Calculated properties

crystal, system, functional, remark, isotropic ⁷³Ge hyperfine coupling a [MHz], axial ⁷³Ge hyperfine coupling b (A∥ = a + 2b) [MHz]
diamond-cubic germanium, "Co(Ge), at the measured lattice, charge 0, spin 1/2, about C3v symmetry, nucleus: Ge with 4 Ge at 2.45 to 2.47 Å, 3.97 Å from the atom with the most spin, mean of 6 alike", DD-PBE0 on HSE06 geometries, may be spin-contaminated; the isotropic part lacks core polarization, -2.16, 0.69
rutile germania, "Cd(Ge), charge 0, spin 1, about D2h symmetry, nucleus: Ge with 6 O at 1.84 to 1.93 Å, 2.94 Å from the atom with the most spin, mean of 2 alike", PBEsol on HSE06 geometries, not a gapped ground state in this method; the isotropic part lacks core polarization, 4.73, -0.07